Calculated properties

wolframite-type ScTaO4 (P2/c, monoclinic), (001) facet, 5.1 Å film | PBEsol | surface energy: 1.3 J/m2
InAlPSb (P3m1, trigonal), (11-20) facet, 8.5 Å film | PET-OMat-S (machine-learned potential) | surface energy: 0.5 J/m2